First-principles data

## Co2Ge (Pnma, No. 62)
r2SCAN meta-GGA results
avg. Bader vol. (Co): 10.8 Å^3
avg. Bader vol. (Ge): 12.5 Å^3